According to GGA-PBEsol, K2TeBr4I2 in #87 (-3% (001) biaxial strain) has a static k value of 10.1.
According to GGA-PBEsol, Li2SrSiS4 in I-42m has a static k value of 9.4.